Simulation summary

Q: What does PBEsol give for S-site P (P_S) in orthorhombic CsLiFeS2 (Cmme, No. 67) (1 of 12 replaced) (remark: doubtful: the moment doesn't fit the electron count, so bands are partly filled on this k-mesh)?
A: The total magnetization of the cell is 20.77 Bohr magnetons and the largest local magnetic moment (spin contribution) is 3.150 Bohr magnetons.

Task: estimate the PBEsol+D3 result for Se-site P (P_Se) (next to 4 Cd) in trigonal Cd3Hg3S4Se2 (P3m1, No. 156) (1 of 6 replaced) (remark: doubtful: the moment doesn't fit the electron count, so bands are partly filled on this k-mesh).
Answer: total magnetization of the cell 0.518 Bohr magnetons and largest local magnetic moment (spin contribution) 0.127 Bohr magnetons

Task: estimate the r²SCAN result for a neutral Sc-site vacancy (V_Sc) (next to 5 Br and 1 Ni) in rhombohedral Sc7NiBr12 (R-3, No. 148) (supercell of 40 atoms).
Answer: total magnetization of the cell 1 Bohr magnetons and largest local magnetic moment (spin contribution) 0.467 Bohr magnetons

Task: estimate the r²SCAN result for a neutral Cd-site vacancy (V_Cd) (site 3 of 3) in monoclinic ordered Cd0.75Zn0.25S (Cc, No. 9) (supercell of 32 atoms) (remark: doubtful: the moment doesn't fit the electron count, so bands are partly filled on this k-mesh).
Answer: total magnetization of the cell 1.685 Bohr magnetons and largest local magnetic moment (spin contribution) 0.350 Bohr magnetons

Q: What does EV93 give for a neutral Al-site vacancy (V_Al) (site 7 of 7) in monoclinic Al7As2Sb5 (Cm, No. 8) (supercell of 42 atoms) (remark: doubtful)?
A: The total magnetization of the cell is 0.395 Bohr magnetons and the largest local magnetic moment (spin contribution) is 0.065 Bohr magnetons.

Q: What does TPSS give for Si-site Re (Re_Si) in alpha-quartz SiO2 (1 of 9 replaced)?
A: The total magnetization of the cell is 1 Bohr magnetons.

Q: What does PBEsol give for Sb-site Sn (Sn_Sb) in trigonal SrBeSbH (P3m1, No. 156) (1 of 9 replaced) (remark: doubtful)?
A: The total magnetization of the cell is 0.113 Bohr magnetons and the largest local magnetic moment (spin contribution) is 0.019 Bohr magnetons.

Task: estimate the PBEsol result for a neutral Al vacancy (site 3 of 4) in In2Al4P5As (P3m1) (48-atom cell) (remark: doubtful: the moment doesn't fit the electron count, so bands are partly filled on this k-mesh).
Answer: total magnetization of the cell 1.15 Bohr magnetons and largest local magnetic moment (spin contribution) 0.175 Bohr magnetons

Task: estimate the r²SCAN result for Zn-site Ta (Ta_Zn) in wurtzite ZnTe (P63mc, No. 186) (1 of 18 replaced).
Answer: total magnetization of the cell 2.994 Bohr magnetons and largest local magnetic moment (spin contribution) 1.646 Bohr magnetons

Task: estimate the r²SCAN result for Al-site Sn (Sn_Al) in tetragonal AgAlSiO4 (I-4, No. 82) (1 of 5 replaced).
Answer: total magnetization of the cell 0.964 Bohr magnetons and largest local magnetic moment (spin contribution) 0.219 Bohr magnetons

Task: estimate the PBEsol result for F-site O (O_F) in rutile MgF2 (P42/mnm, No. 136) (doped with 12.5% oxygen).
Answer: total magnetization of the cell 1 Bohr magnetons and largest local magnetic moment (spin contribution) 0.782 Bohr magnetons

Task: estimate the LDA result for a neutral Ga-on-As antisite (site 1 of 4) in Ga6AlAs4Sb3 (Cm) (42-atom cell) (remark: doubtful).
Answer: total magnetization of the cell 0.000 Bohr magnetons